DFT results

[HSE06] 3C-CSi (F-43m, cubic), W(Si), 3C, charge 0, S = 1, approximate T_d symmetry: summed spin population Σρ(C) = 0.27 electrons, summed spin population Σρ(Si) = 0.31 electrons, summed spin population Σρ(W) = 1.42 electrons
[r2SCAN on HSE06 geometries] C (Fd-3m, cubic), Ga(C), charge state +1, S = 1, approximately C_3v symmetry (remark: probably depends on the cell's size): summed spin population Σρ(C) = 1.89 electrons, summed spin population Σρ(Ga) = 0.11 electrons